At the HSE06 on r2SCAN geometries level, a Ga atom (bonded to 4 O; to 5 O without the defect; 3.94 Å from the defect) at an O vacancy with one H 2.1 Å away (charge -1; as H on metal; the missing O was bonded to 3 Ga; the metals nearest to the vacant site are Ga at 1.5 Å, Ga at 1.7 Å, Ga at 2.5 Å, Ga at 3.5 Å and Zn at 3.5 Å) in amorphous Ga-Zn-O with Ga:Zn = 5:1 (remark: such values missed their lab check; a learned potential made the glass; metals trap two of the electrons) shows a quadrupole coupling C_Q of ⁷¹Ga of 14.0 MHz.

At the LAK on r2SCAN geometries level, a Ga atom (bonded to 4 O at 1.81 to 1.87 Å) (the 3rd highest in coupling of 3 such) in non-crystalline In–Ga–Zn oxide with [In]:[Ga]:[Zn] = 2:3:1 (defect-free, melt-quenched sample 7) (remark: such values missed their lab check; a learned potential made the glass; the sign means little, as η is near 1) shows a quadrupole coupling C_Q of ⁷¹Ga of -10.8 MHz.

According to HSE06 on r2SCAN geometries, a Ga atom (bonded to 4 O; 3.94 Å from the defect) at an O vacancy holding one H (charge -1; as H on metal; the missing O was bonded to 1 Ga and 2 Zn; nearest metals Zn at 1.5 Å, Zn at 2.1 Å, Ga at 2.7 Å, Ga at 2.9 Å and Ga at 3.4 Å) in amorphous Ga-Zn-O with Ga:Zn = 1:1 (remark: such values missed their lab check; a learned potential made the glass; metals trap two of the electrons) has a quadrupole coupling C_Q of ⁷¹Ga of 15.7 MHz.

According to HSE06 on r2SCAN geometries, a Ga atom (bonded to 5 O; to 6 O without the defect; 2.31 Å from the defect) at an O vacancy (charge 0; the missing O was bonded to 3 Ga; nearest metals Ga at 1.6 Å, Ga at 1.7 Å, Ga at 2.3 Å, Ga at 2.9 Å and Ga at 3.1 Å) in amorphous In-Ga-O with In:Ga = 1:2 (remark: such values missed their lab check; a learned potential made the glass) has a quadrupole coupling C_Q of ⁷¹Ga of -16.7 MHz.